When zinc-blende BeTe is calculated with PBEsol, the cell parameter a is 5.606 Å. Experimentally, it has a = 5.626 Å (sphalerite, 298 K).